Computed values

According to r2SCAN+U, LaNiO2(O2) (space group P-1) has a linear pressure coefficient of Eg of 25.7 meV/GPa, a calculated band gap volume deformation potential of -2.74 eV, a calculated change in the smallest direct energy gap per unit volumetric strain of -0.72 eV, a d ln μ/d ln V of the magnetic moment μ of 0.55 and a bulk modulus (K) of 107 GPa.